DFT results

Crystal, Space group, System, Theory, Remark, Result
ScV2B6, P6/mmm, "neutral B interstitial, 27-atom cell", DFT (PBEsol), -, D(E) averaged from about 0.4 eV below to about 0.4 eV above EF 0.324 states/eV per atom
ScIr2In, P4/mmm, -, AM05, -, D(E) averaged from about 0.4 eV below to about 0.4 eV above EF 0.229 states/eV per atom
L12 TaRh₃, "Pm3̄m, #221", "Na_Ta, on 1 of 8 sublattice sites", HSE12, -, D(E) averaged from about 0.4 eV below to about 0.4 eV above EF 0.344 states/eV per atom
Ti₄CoPt₃Si₄, "Pm, #6", "v_Ti⁰ (next to 1 Co, 5 Pt, 5 Si and 4 Ti), simulation box of 24 atoms", AM05, -, D(E) averaged from about 0.4 eV below to about 0.4 eV above EF 0.686 states/eV per atom
NbPt₂, "Immm, #71", -, vdW-DF3-opt1, -, D(E) averaged from about 0.4 eV below to about 0.4 eV above EF 0.566 states/eV per atom
Hf₄TiC₂N₃, "Immm, #71", "Cl_C, on 1 of 6 sublattice sites", HSE06 hybrid DFT, -, D(E) averaged from about 0.4 eV below to about 0.4 eV above EF 0.270 states/eV per atom
Ti3Cu2Ga, P4/mmm, -, r²SCAN+SOC, -, D(E) averaged from about 0.4 eV below to about 0.4 eV above EF 0.978 states/eV per atom
Mg2ScPd3, P4/mmm, -, r2SCAN meta-GGA, -, D(E) averaged from about 0.4 eV below to about 0.4 eV above EF 0.428 states/eV per atom
HfZrMoIr, "F4̄3m, #216", "Hf_Ir⁰, simulation box of 32 atoms", optB88-vdW, -, D(E) averaged from about 0.4 eV below to about 0.4 eV above EF 0.629 states/eV per atom
MoP₂, "Cmc2₁, #36", "In_Mo, on 1 of 12 sublattice sites", HSE06 hybrid DFT, -, D(E) averaged from about 0.4 eV below to about 0.4 eV above EF 0.150 states/eV per atom
TaWS₃Se, "Pm, #6", -, rVV10, -, D(E) averaged from about 0.4 eV below to about 0.4 eV above EF 0.489 states/eV per atom
RbTlLiMnH₆, "P3m1, #156", -, rev-vdW-DF2, -, D(E) averaged from about 0.4 eV below to about 0.4 eV above EF 0.261 states/eV per atom; spin polarisation near the Fermi level -98.30 %; largest local magnetic moment (spin contribution) 2.051 μ_B
NbCo₄Au, "F4̄3m, #216", "Au_Nb⁰, simulation box of 24 atoms", HSE06 hybrid DFT, "doubtful: the run may have ended in a false, metastable or unconverged electronic or spin state", D(E) averaged from about 0.4 eV below to about 0.4 eV above EF 0.331 states/eV per atom; spin polarisation near the Fermi level -4.67 %; total magnetization of the cell 28.57 μ_B; largest local magnetic moment (spin contribution) 2.103 μ_B
Na₃HgF₆, "R3, #146", -, vdW-DF3-opt1, "doubtful: the average over energy may be far from the value at the Fermi level itself, and can even change the other way", D(E) averaged from about 0.4 eV below to about 0.4 eV above EF 0.548 states/eV per atom
Nb₂W₂SeTe₇, "P3m1, #156", "Sb_Te (site 6 of 7), on 1 of 21 sublattice sites", rMS-RPBEl, -, D(E) averaged from about 0.4 eV below to about 0.4 eV above EF 0.539 states/eV per atom
Fe2NiZnN, P4/mmm, -, r2SCAN meta-GGA, -, D(E) averaged from about 0.4 eV below to about 0.4 eV above EF 0.517 states/eV per atom; spin polarisation near the Fermi level -58.00 %; largest local magnetic moment (spin contribution) 2.473 μ_B
FeNi₆Ga, "P4/mmm, #123", "v_Ni⁰ (next to 4 Ga and 8 Ni), simulation box of 32 atoms", DFT (PBEsol), -, D(E) averaged from about 0.4 eV below to about 0.4 eV above EF 0.850 states/eV per atom; spin polarisation near the Fermi level -31.61 %; total magnetization of the cell 20.6 μ_B; largest local magnetic moment (spin contribution) 2.782 μ_B
Sc5Rh2Au, Fmmm, "neutral Sc vacancy (9-fold site), 32-atom cell", HSE06 hybrid DFT, -, D(E) averaged from about 0.4 eV below to about 0.4 eV above EF 0.625 states/eV per atom
Hf₃Fe₂In, "P4/mmm, #123", "Hf_Fe⁰, simulation box of 24 atoms", DFT (PBEsol), -, D(E) averaged from about 0.4 eV below to about 0.4 eV above EF 0.786 states/eV per atom
A15 Nb3Pt, Pm-3n, "Al substituting for Pt, 1 in 8", vdW-DF2, -, D(E) averaged from about 0.4 eV below to about 0.4 eV above EF 1.013 states/eV per atom
Sn₁₂Ge₂₉As, "Cm, #8", -, vdW-DF-cx, -, D(E) averaged from about 0.4 eV below to about 0.4 eV above EF 0.141 states/eV per atom
Ca₃Mg₃In₈, "C2/m, #12", "v_Mg⁰ (next to 6 In and 2 Mg), simulation box of 28 atoms", GAM, -, D(E) averaged from about 0.4 eV below to about 0.4 eV above EF 0.419 states/eV per atom
LaPt₄Pd, "P6̄m2, #187", "In_Pd, on 1 of 6 sublattice sites", DFT (PBEsol), -, D(E) averaged from about 0.4 eV below to about 0.4 eV above EF 0.661 states/eV per atom
Ti₂IrSi₂, "C2/m, #12", -, r2SCAN meta-GGA, -, D(E) averaged from about 0.4 eV below to about 0.4 eV above EF 0.590 states/eV per atom
A15 Nb₃Al, -, "Ir_Nb, on 1 of 24 sublattice sites", HISS, -, D(E) averaged from about 0.4 eV below to about 0.4 eV above EF 0.733 states/eV per atom
MoFe₃Ir₁₂, "P4/mmm, #123", "Ni_Ir (site 4 of 5), dopant: Ni, 8.33%", HSE12, not the ground state, D(E) averaged from about 0.4 eV below to about 0.4 eV above EF 0.428 states/eV per atom; spin polarisation near the Fermi level 19.41 %; total magnetization of the cell 13.63 μ_B; largest local magnetic moment (spin contribution) 3.789 μ_B
antiperovskite Ni₃InN, -, "P_N, dopant: P, 25%", DFT (PBEsol), -, D(E) averaged from about 0.4 eV below to about 0.4 eV above EF 0.458 states/eV per atom
Ti₂VC, "P6₃/mmc, #194", "neutral vanadium antisite on the titanium site, simulation box of 32 atoms", r2SCAN meta-GGA, "doubtful: the cells may differ in a second way, such as a distortion that only some of them made, so their differences needn't come from the stated change", D(E) averaged from about 0.4 eV below to about 0.4 eV above EF 0.910 states/eV per atom
TaCo₄Ag, "F4̄3m, #216", "Oᵢ⁰, simulation box of 24 atoms", N12, -, D(E) averaged from about 0.4 eV below to about 0.4 eV above EF 1.300 states/eV per atom; spin polarisation near the Fermi level -35.06 %; total magnetization of the cell 9.2 μ_B; largest local magnetic moment (spin contribution) 0.794 μ_B
LaZrGe, "I4/mmm, #139", "Sn_Ge, on 1 of 10 sublattice sites", DFT (PBEsol), -, D(E) averaged from about 0.4 eV below to about 0.4 eV above EF 1.200 states/eV per atom
WPt₂Ge₃, "Pmc2₁, #26", -, DFT (PBEsol), -, D(E) averaged from about 0.4 eV below to about 0.4 eV above EF 0.236 states/eV per atom
YbHg, Pm-3m, "neutral Yb-on-Hg antisite, 32-atom cell", r2SCAN meta-GGA, "doubtful: the average over energy may be far from the value at the Fermi level itself, and can even change the other way", D(E) averaged from about 0.4 eV below to about 0.4 eV above EF 4.955 states/eV per atom